First-principles data

Task: estimate the DFT-r2SCAN result for the (001) surface of In8CuY7Te16 (Cm).
Answer: surface formation energy 0.14 J m⁻²

Task: estimate the r2SCAN+rVV10 result for RhAgTe4 (P2/m).
Answer: magnetic moment 0.00 μB per atom